Computed values

With DFT-HSE06, we obtain for missing O atom with N added, near the boundary of amorphous SiO2 on amorphous InGaZnO4 (at a depth of 2.2 Å in amorphous InGaZnO4 from interface 1) (remark: one site in one model; a lower structure may be missing; a nearby site is lower; a lower state of another sort isn't counted; includes a wider rearrangement of the stack; an unsure charge correction; not checked against measurements) an energy change on passivation, atoms exchanged with N2 molecules, Fermi level at midgap of amorphous InGaZnO4 (negative if exothermic) of 1.84 eV and a passivation reaction energy at the midgap Fermi level of amorphous InGaZnO4, NH3 consumed and 3/2 H2 formed (negative if exothermic) of 2.95 eV.